r2SCAN+rVV10 run on BaTa2Se4 (space group Pbcm) finished: shear modulus = 36 GPa, Young's modulus = 93 GPa
r2SCAN run on TiYSi (space group P4/nmm) finished: shear modulus = 61 GPa, Young's modulus = 149 GPa
r2SCAN run on Nb6Sr3F20 (space group P-3m1) finished: shear modulus = 13 GPa, Young's modulus = 34 GPa
r2SCAN run on PtNi2Co3 (space group C2/m) finished: shear modulus = 91 GPa, Young's modulus = 240 GPa
r2SCAN run on baddeleyite-type TiO2 (space group P2_1/c) finished: shear modulus = 99 GPa, Young's modulus = 251 GPa [experimental value: TiO2 (rutile, P42/mnm): shear modulus = 108.1 GPa (isotropic polycrystalline average); TiO2 (tetragonal): Young's modulus = 287 GPa (293 K, polycrystal average from single-crystal data)]
r2SCAN run on Zr3Sc2Si3 (space group P6_3/mcm) finished: shear modulus = 89 GPa, Young's modulus = 213 GPa
r2SCAN+rVV10 run on Mg2YSbN4 (space group P2/c) finished: shear modulus = 127 GPa, Young's modulus = 306 GPa
r2SCAN run on Zn2Pd5Ca (space group I4/mmm) finished: shear modulus = 48 GPa, Young's modulus = 128 GPa
r2SCAN run on Ru3GaGe2 (space group P-3m1) finished: shear modulus = 77 GPa, Young's modulus = 207 GPa
r2SCAN run on Al3GaCo4 (space group Im-3m) finished: shear modulus = 127 GPa, Young's modulus = 308 GPa
r2SCAN run on Ca2Hg3CdO6 (space group P63/mcm) finished: shear modulus = 15 GPa, Young's modulus = 41 GPa
r2SCAN+U+rVV10 run on Na3Cu(NO3)4 (space group R-3) finished: shear modulus = 16 GPa, Young's modulus = 44 GPa